First-principles data

According to r2SCAN+rVV10, the band of the bend of OH bonded to Si (mixed with the Si-O stretch of OH bonded to Si; motion of the slab's own bonds; 3 modes per cell) at the reacting site after the step O-SiMe3* + HfCl4 → O-HfCl3* + SiMe3Cl (earlier: SiMe3(NMe2) binds at O-H and loses NMe2 as HNMe2) on α-cristobalite SiO2(101) with 4.9 single silanols per nm² (1.6 nm² cell) (remark: such values missed their lab check in r2SCAN+rVV10; the product may have lower forms; less sure, as it couples to atoms that were held) has a lowest harmonic normal-mode frequency within the band of 859 1/cm, a maximum harmonic wavenumber among the band's modes of 909 1/cm, a band position in the harmonic approximation with the electric vector perpendicular to the surface of 889 1/cm and an ω_harm (E ∥ surface) of 875 1/cm.